Calculated properties

intermetallic MnFe2Co3 (Cmmm, #65), (010) facet, film thickness 4.0 Å / SOGGA (remark: doubtful: it includes the strain energy of another functional's geometry) / surface energy γ: 2.70 J/m2
Ge2Si3 (C2/c), (110) surface, 14.0 Å film, hydrogen-capped / HSEsol / calculated direct gap Eg,dir: 2.271 eV
Ta2V3Mo (R-3m), Nb substituting for V, 1 in 12 / r²SCAN+rVV10 (remark: doubtful: the average over energy may be far from the value at the Fermi level itself, and can even change the other way) / density of states within about 0.4 eV of the Fermi energy: 0.642 states/eV per atom
nickel silicide Ni5Si (P-62m, #189) / DFT-HSE06 / calculated energy gap: 0.00 eV